Simulation summary

Ba2GeSe4 [Ama2, #40], -2.4% biaxial strain in (001), no Poisson relaxation by PBEsol (remark: without LO-TO splitting) => ω_max(Γ) 275 cm⁻¹